Calculated properties

We ran r2SCAN-D4/SMD//B3LYP-D4 on SiO<sub>2</sub> etching in water (cluster Si(OSiH<sub>3</sub>)<sub>2</sub>(OH)-OSiH<sub>3</sub>, Si-O bond broken by 2 HF) (associative reaction path, 1 M etchant as a preformed complex, 3 added explicit waters) (remark: this method missed its lab check; the change with temperature is unreliable) and found that its per-bond log10 TST rate (rate in s⁻¹) for 1 M preassociated etchant at T = 80 °C is 2.5. We ran RPBE//rev-vdW-DF2 on decomposition of surface-bound CH<sub>3</sub>CH(CH<sub>3</sub>)CH(CH<sub>3</sub>)CH<sub>3</sub> to CH<sub>3</sub>CH(CH<sub>3</sub>)C(CH<sub>3</sub>)CH<sub>3</sub>* and H* on Ru/Si-terminated CsCl-type RuSi (110) (remark: not checked against measurements) and found that its ΔE<sub>rxn</sub> (species adsorbed separately) is 1.15 eV. We ran r2SCAN+rVV10 on Mo(CO)6 adsorbed on hydroxylated hexagonal La2O3(0001), with 10.0 OH per nm² (coverage 0.83 per nm², intact) (remark: one of several forms of this termination; the surface is metastable, as it has a lower form; a bond of the surface opens) and found that its E<sub>def</sub>,surf is 2.79 eV, its ΔE<sub>def</sub> of the adsorbate is 2.20 eV, its interaction energy of the deformed adsorbate and surface is -6.32 eV and its nonlocal correlation contribution to the adsorption energy (dispersion) is -0.58 eV. We ran transition-state theory on r2SCAN+rVV10 on one CH4 molecule in amorphous SiO2 (at one cell's bottleneck, in a ring of 7 Si and 7 O atoms, centred 2.02 Å from the nearest atom of the undisturbed glass, closest contact H to O 1.96 Å) (remark: not checked against measurements; a learned potential made the glass; uncertain by an order of magnitude or more; a real film may be far more permeable) and found that its decadic logarithm of the gas permeability coefficient in mol·m⁻¹·s⁻¹·Pa⁻¹ for that cell at infinite dilution and 25 °C is -41.5, its decadic logarithm of the gas permeability coefficient in mol·m⁻¹·s⁻¹·Pa⁻¹ for that cell at infinite dilution and 200 °C is -31.8, its decadic logarithm of the gas permeability coefficient in mol·m⁻¹·s⁻¹·Pa⁻¹ for that cell at infinite dilution and 400 °C is -26.8 and its decadic logarithm of the gas permeability coefficient in mol·m⁻¹·s⁻¹·Pa⁻¹ for that cell at infinite dilution and 900 °C is -21.6. When an interstitial carbon atom (C<sub>i</sub>) in BN (space group F-43m) (q = +1, 1 unpaired spin) is calculated with r2SCAN, the shortest C–N interatomic distance is 1.23 Å, the radial force constant of the shortest C–N pair is 71.6 eV/Å², the distance between C and its 2 nearest B neighbours is 1.51 Å and the C–B stretching force constant for the 2 nearest B neighbors is 19.1 eV/Å². We ran B2GP-PLYP-D3(BJ)//ωB97X-D3(BJ) on the gas-phase dissociative ionization e⁻ + BHBr2 → BHBr + Br⁺ + 2 e⁻ (remark: not checked against measurements) and found that its thermochemical threshold at 0 K is 16.01 eV. When gaseous WH(NH2NH)Cp2 is calculated with ωB97X-D3(BJ), the electric dipole moment is 2.88 D. We ran PBEsol on r2SCAN geometries on slip on (001) with slip vector [010] in PdGe (space group Pnma) (spacing of the two atomic layers either side of the cut: 0.98 Å, lattice constants in the order b < a < c) (remark: not checked against measurements) and found that its γ<sub>us</sub> (normal relaxation only) is 1220 mJ/m². We ran r2SCAN ΔSCF on r2SCAN+rVV10 geometries on a Si atom (in C3H9Si; bonded to 3 C, and to O of the surface) of the adsorbed product of the step SiMe3(NMe2) → SiMe3* + NMe2* on (0001) face of ruthenium with 25% of its hcp hollows filled by oxygen in a 2×2 superstructure (surface coverage 0.99 nm⁻²) (remark: not checked against measurements; the product may have lower forms) and found that its core-level Si 2p3/2 binding-energy shift (relative to Si bonded to N and 3 C in gaseous SiMe3(NMe2), after adding the adsorbate-free surface's work function) is 0.06 eV, its initial-state part of the Si 2p3/2 shift (relative to Si bonded to N and 3 C in gaseous SiMe3(NMe2), after adding the adsorbate-free surface's work function) is 1.71 eV and its final-state (screening) part of the Si 2p3/2 shift (relative to Si bonded to N and 3 C in gaseous SiMe3(NMe2), after adding the adsorbate-free surface's work function) is -1.65 eV. We ran ωB97X-D3(BJ) on the abstraction SiH<sub>3</sub>N(CH<sub>3</sub>)<sub>2</sub>(g) + H(g) → SiH<sub>3</sub>N(CH<sub>2</sub>)(CH<sub>3</sub>)(g) + H<sub>2</sub>(g) and found that its ΔS‡ (298 K, 1 bar, doublet path, vs. separated reactants) is -91.2 J/(mol K) and its zero-point energy of the doublet transition state relative to the separated reactants is -6.1 kJ mol⁻¹. When V_O near the a-Al<sub>2</sub>O<sub>3</sub>/a-InGaZnO<sub>4</sub> interface (d = 6.6 Å from interface 2 into a-InGaZnO<sub>4</sub>, first shell 2 Ga / 1 In / 1 Zn, E<sub>F</sub> = E<sub>V</sub> (a-InGaZnO<sub>4</sub>), μ ref. O<sub>2</sub> molecule) is calculated with r2SCAN (remark: one site in one model; a lower structure may be missing; not checked against measurements), the formation energy (q = +2) is -0.03 eV. When an aluminum–sulfur defect pair (Al<sub>Si</sub>–S<sub>Si</sub>) in diamond cubic Si (charge 0, spin 1/2, about Cs symmetry, nucleus: Si with 4 Si at 2.35 to 2.36 Å, 3.66 Å from the atom with the most spin) is calculated with r2SCAN on HSE06 geometries, the net unpaired spin inside the atomic Voronoi polyhedron is 0.018 electrons. We ran r2SCAN+rVV10//rev-vdW-DF2 on dissociation of adsorbed SiICH3 into SiCH3* and I* on Si-terminated C54 TiSi2(111) (remark: not checked against measurements) and found that its ΔE<sub>rxn</sub> (species adsorbed separately) is -0.07 eV. We ran HSE06 on a phosphorus–vacancy defect pair (P<sub>Ge</sub>–V<sub>Si</sub>) in zinc-blende Si<sub>0.5</sub>Ge<sub>0.5</sub> (an ordered alloy, charge -2, spin 1/2, about Cs symmetry, nucleus: Si with 4 Ge at 2.40 to 2.44 Å, 4.44 Å from the atom with the most spin, mean of 2 alike) and found that its net unpaired spin inside the atomic Voronoi polyhedron is 0.011 electrons, its net s-electron spin within the atom's projector augmented-wave sphere is 0.001 electrons and its N<sub>p</sub>↑ − N<sub>p</sub>↓ in the atom's PAW sphere is 0.005 electrons. We ran ωB97M-V with measured sublimation enthalpies and rev-vdW-DF2's formation energy of the solid on the reaction Ni(tmeda)Cl2(g) + 2 SiH2I2(g) → NiSi(s) + tmeda(g) + SiCl2(g) + 2 H2(g) + 2 I2(g) (tmeda: tetramethylethylenediamine) (remark: this method missed its lab check) and found that its ΔH_298K for the reaction is 2.77 eV. When polar orthorhombic (Pca21) ZrO2 with Sr on 3.12% of the cation sites and compensating vacancies on 1.56% of the O sites ((111) film at +2% biaxial strain, one quasi-random Zr31SrO63 cell, uniform polarization reversal with oxygen crossing the cation planes, through Pbcm) is calculated with r2SCAN+rVV10, the saddle-point volume per cation site is 34.36 Å³ and the theoretical band gap (at the transition state) is 3.82 eV. When the isolated neutral He–Mg diatomic system (lowest-energy state found, separate α and β spatial orbitals) is calculated with scalar-relativistic r2SCAN, the mean-square total spin ⟨S²⟩ at a distance of 0.25 Å is 2.01, the mean-square total spin ⟨S²⟩ at a distance of 0.3 Å is 2.01, the mean-square total spin ⟨S²⟩ at a distance of 0.35 Å is 2.01, the mean-square total spin ⟨S²⟩ at a distance of 0.4 Å is 2.00, the mean-square total spin ⟨S²⟩ at a distance of 0.45 Å is 2.00 and the mean-square total spin ⟨S²⟩ at a distance of 0.5 Å is 0.00. We ran r2SCAN with HSE06 band edges + a hydrogenic model with r2SCAN's band mass on a nickel atom occupying a tantalum lattice site (Ni<sub>Ta</sub>) in Ta<sub>3</sub>N<sub>5</sub> (space group Cmcm) (8f Wyckoff site, 6 N neighbours, mean distance 2.09 Å) (remark: less sure for a partly filled d or f shell; this method missed its lab check) and found that its E(-1/0) - E<sub>VBM</sub> is 0.01 eV and its E<sub>CBM</sub> - E(-1/0) is 2.27 eV. When Sc/Ta co-doped orthorhombic Pbcn ZrO<sub>2</sub> with 6.25% Sc and 6.25% Ta on the cation sites (no applied stress, one SQS realization with cell contents Zr<sub>28</sub>Sc<sub>2</sub>Ta<sub>2</sub>O<sub>64</sub>) is calculated with r2SCAN+rVV10, the ECN of Sc is 5.9, the average bond length of Sc is 2.107 Å, the ECN of Zr is 5.7, the average bond length of Zr is 2.094 Å, the ECN of Ta is 5.7 and the average bond length of Ta is 1.984 Å. When the elementary step SiH<sub>3</sub>I* → SiH<sub>2</sub>I* + H* at the Si/Ti-terminated (0001) surface of Ti<sub>5</sub>Si<sub>3</sub> is calculated with rev-vdW-DF2 (remark: this method missed its lab check; the program warned about an electronic state; the barrier may be too low, as DFT didn't follow the whole path; it probably has a faster way to split), the TS energy vs. gas-phase reactant is -2.50 eV. We ran G₀W₀@r2SCAN + r2SCAN relaxation energies on a selenium atom occupying an oxygen lattice site (Se<sub>O</sub>) in polar orthorhombic ZrO<sub>2</sub> (site 4a, local environment Zr: 3, O: 1, mean bond length at the site 2.23 Å) (remark: an unsure finite-size correction; the host's gap may be too narrow; not converged with the cell's size; not checked against measurements) and found that its E(+2/+4) - E<sub>VBM</sub> is 1.28 eV. We ran rev-vdW-DF2 on NO* + * → N* + O* on Al/Rh-terminated RhAl(110), with * a surface site and found that its N–O distance in the transition state, breaking bond is 1.88 Å, its ν‡ (magnitude of the imaginary frequency, fixed slab) is 319 cm⁻¹, its net Bader charge on the adsorbate in the activated complex is -1.95 e and its zero-point energy contribution to the forward activation barrier is -0.05 eV. When acetylacetone (enol) adsorbed on bare wurtzite ZnO(10-10) (coverage 0.75 per nm², reacted: split into C5H7O2 (on Zn) and H (on O), 1 O-H bond opened) is calculated with rev-vdW-DF2//r2SCAN+rVV10 (remark: other products may be lower), the ΔE<sub>ads</sub>, reactive, from the gas phase (exothermic < 0) is -2.07 eV. When the reaction CFO* → CF* + O* on Ir(111) is calculated with r2SCAN+rVV10//rev-vdW-DF2 (remark: the same calculation in rev-vdW-DF2 missed its lab check), the E<sub>TS</sub> − E<sub>IS</sub>, with the adsorbed reactant as initial state is 1.88 eV. We ran r2SCAN + Boltzmann transport with a constant mean free path on BaGe (space group Cmcm) (r²SCAN geometry, c < a < b setting) (remark: this method missed its lab check; the mean Hall coefficient's sign depends on the scattering that is assumed; so anisotropic that a polycrystal's value can lie far from the mean) and found that its ordinary Hall coefficient for B ∥ a and ω<sub>cτ</sub> ≪ 1 at 295 K (R<sub>H</sub> < 0 for electrons) is -51.9 ×10⁻¹⁰ m³/C, its low-field Hall coefficient R<sub>0</sub> for H ∥ b at T = 295 K is 13.6 ×10⁻¹⁰ m³/C, its R<sub>H</sub> (ordinary, B → 0, B ∥ c, T = 295 K, negative if electron-like) is -54.2 ×10⁻¹⁰ m³/C and its orientation-averaged normal Hall coefficient at 295 K (low field, negative for n-type conduction) is -30.8 ×10⁻¹⁰ m³/C. We ran rev-vdW-DF2//r2SCAN+rVV10 on the reaction HfCp2Me2 → Hf(C5H5)2Me* + Me* (HfCp2Me2 = bis(cyclopentadienyl)dimethylhafnium) on amorphous HfO<sub>2</sub> with 6.7×10¹⁴ OH/cm² (1.19 nm² supercell) (remark: not checked against measurements; one patch of a glass that a learned potential made) and found that its adsorbed-product state energy with respect to the isolated reactants is -0.71 eV. When diffusion of the N vacancy along the (0001) twin boundary in WC-type TaN is calculated with PBEsol (remark: not checked against measurements), the migration energy barrier in the [11-20] direction is 4.08 eV, the migration energy barrier in the [-1100] direction is 4.08 eV, the lowest activation energy for migration along the boundary minus that in the bulk is 0.19 eV and the migration barrier in the easiest direction minus the bulk's, plus the segregation energy is -1.66 eV. When a carbon atom occupying a tin lattice site (C<sub>Sn</sub>) in tetragonal rutile SnO<sub>2</sub> (charge state 0, optimized geometry with off-center C, similar to an interstitial-vacancy complex) is calculated with HSE06, the interatomic distance from C to each of its 2 nearest O among the neighbours of C and of its original site is 1.29 Å, the C–O bond-stretching force constant k (2 closest O among the neighbours of C and of its original site) is 32.1 eV/Å², the d(C–O) for the 3rd closest O neighboring C or its starting site is 1.30 Å, the k<sub>stretch</sub>(C–O) for the 3rd closest O to C among those adjacent to it or to its initial site is 28.6 eV/Å², the distance r(C–O) to the 4th–5th closest O (counting the neighbours of C and those of its starting position) is 2.92 Å and the k<sub>stretch</sub>(C–O) for the 4th–5th closest O to C among those adjacent to it or to its initial site is -0.8 eV/Å². We ran transition-state theory with Eckart tunneling on ωB97M-V//ωB97X-D3(BJ) on WO<sub>2</sub>Cl<sub>2</sub> + SiH<sub>3</sub> → WO<sub>2</sub>Cl + SiH<sub>3</sub>Cl (abstraction, gas phase) (remark: not checked against measurements; overstated, as the saddle lies below the reactants; strong spin-orbit coupling is left out) and found that its log10 of the fraction of collisions leading to reaction at 100 °C (high-pressure limit) is -1.9, its log10 of the fraction of collisions leading to reaction at 200 °C (high-pressure limit) is -2.4, its log10 of the fraction of collisions leading to reaction at 300 °C (high-pressure limit) is -2.7 and its log10 of the fraction of collisions leading to reaction at 400 °C (high-pressure limit) is -2.9. We ran transition-state theory with Eckart tunneling on r2SCAN-D4//ωB97X-D3(BJ) on the gas-phase ligand exchange MoHCp(CO)3 + AlH3 → MoH2(CO)3 + AlH2Cp (remark: not checked against measurements; in ωB97M-V at 300 °C it's limited by the products' separation, so only an upper bound; a species has a lower, rearranged form) and found that its log10 of the high-pressure-limit rate constant (cm³ molecule⁻¹ s⁻¹) at 100 °C is -38.9, its log10 of the high-pressure-limit rate constant (cm³ molecule⁻¹ s⁻¹) at 200 °C is -32.1, its log10 of the high-pressure-limit rate constant (cm³ molecule⁻¹ s⁻¹) at 300 °C is -27.6 and its log10 of the high-pressure-limit rate constant (cm³ molecule⁻¹ s⁻¹) at 400 °C is -24.5. We ran RPBE + harmonic transition-state theory on rescaled rev-vdW-DF2 geometries and vibrations on outward C diffusion at CoSi<sub>2</sub>(111) (Si-terminated) (areal density 2.0 C atoms/nm², from the strongest binding site no more than 2.58 Å below the surface to the strongest one on it) (remark: not checked against measurements; the thin clean slab is slightly more stable with its upper planes slid) and found that its log10 of the rate coefficient in 1/s at 200 °C is 9.9, its log10 of the rate coefficient in 1/s at 300 °C is 10.4 and its log10 of the rate coefficient in 1/s at 400 °C is 10.8. When CH<sub>2</sub>NH adsorbed on the Pt(111) surface is calculated with RPBE//rev-vdW-DF2 (remark: the same calculation in rev-vdW-DF2 missed its lab check), the binding energy to the surface (negative if bound) is -0.61 eV and the formation energy relative to CH<sub>4</sub>(g), NH<sub>3</sub>(g) and H<sub>2</sub>(g) is 1.85 eV.